DFT results

1. ordered NaZn$_{0.5}$Hg$_{0.5}$H$_{3}$ (#225): r2SCAN (remark: doubtful: the cell and its end members may not have kept one structure) formation energy referenced to the Pm$\bar{3}$m phases of NaZnH$_{3}$ and NaHgH$_{3}$ 15.26 meV/atom